FeNi4Cu3 [#139] by DFT (r2SCAN) → B_0 193 GPa